Computed values

We ran r²SCAN molecular dynamics on the recoil ejection of HfF4 from the surface of monoclinic HfO<sub>2</sub>(001) fluorinated with 7.6 bridging F per nm², then with O replaced by 2 F at a density of 0.9 per nm² (outward-normal kick to the whole HfF<sub>4</sub> group incl. shared ligands, 3 Hf-O and 3 F-Hf bonds to the surface, Hf 1.70 Å below the highest atom, 1.06 nm² cell, 0 K, one trajectory, 12.74 eV recoil) (remark: may be off, as the trajectory didn't conserve energy well) and found that its force pulling the HfF<sub>4</sub> fragment back toward the surface at 16.79 fs is 6.11 eV/Å, its force pulling the HfF<sub>4</sub> fragment back toward the surface at 37.59 fs is 5.06 eV/Å, its force pulling the HfF<sub>4</sub> fragment back toward the surface at 58.58 fs is 4.16 eV/Å, its force pulling the HfF<sub>4</sub> fragment back toward the surface at 85.58 fs is 3.00 eV/Å, its force pulling the HfF<sub>4</sub> fragment back toward the surface at 117.35 fs is 1.15 eV/Å and its force pulling the HfF<sub>4</sub> fragment back toward the surface at 154.68 fs is 0.77 eV/Å.